Calculated properties

1. one Zr atom on free-standing graphene with a divacancy whose 4 rim atoms are each terminated by one H: HSE06+rVV10 on r²SCAN+rVV10 geometries (remark: not checked against measurements; leaving the opening costs more) activation energy for penetration of the sheet from the site where it lands 1.36 eV
2. one Sn atom on free-standing monolayer 1H-WS2 with one S vacancy in the upper face: HSE06+rVV10 on r²SCAN+rVV10 geometries (remark: not checked against measurements; assumes that the spin changes freely) through-layer migration barrier for an atom landing on the upper face, relative to its landing site 8.16 eV, ΔE‡ for upward passage through the sheet, relative to the landing site on the lower face 6.00 eV
3. single Cs atom on suspended single-layer 1H-NbS₂ with one V_S in the top face: rev-vdW-DF2 (remark: not checked against measurements) through-layer migration barrier for an atom landing on the upper face, relative to its landing site 7.70 eV, ΔE‡ for upward passage through the sheet, relative to the landing site on the lower face 7.67 eV
4. isolated Co atom on substrate-free 1H-WSe₂ single layer with a through-thickness Se divacancy, one Se atom missing from each face at the same lateral site: HSE06+rVV10 on r²SCAN+rVV10 geometries (remark: not checked against measurements) activation energy for penetration of the sheet from the site where it lands 2.06 eV
5. single Mn atom on suspended single-layer 1T-HfS₂ with one V_S in the top face: r²SCAN+rVV10 (remark: not checked against measurements) through-layer migration barrier for an atom landing on the upper face, relative to its landing site 2.17 eV, ΔE‡ for upward passage through the sheet, relative to the landing site on the lower face 2.25 eV
6. one Ti atom on free-standing pristine monolayer 1T-PtSe2: RPBE on r²SCAN+rVV10 geometries (remark: not checked against measurements; may not be converged; a trap on the path costs more to leave) activation energy for penetration of the sheet from the site where it lands 0.14 eV
7. one Sb atom on free-standing monolayer 1H-MoSe2 with O in place of one Se of the upper face: rev-vdW-DF2 on r²SCAN+rVV10 geometries (remark: not checked against measurements; assumes that the spin changes freely) through-layer migration barrier for an atom landing on the upper face, relative to its landing site 4.27 eV, ΔE‡ for upward passage through the sheet, relative to the landing site on the lower face 4.10 eV
8. one Pb atom on defect-free freestanding single-layer 1H-WS₂: r²SCAN+rVV10 (remark: not checked against measurements; assumes that the spin changes freely) activation energy for penetration of the sheet from the site where it lands 8.29 eV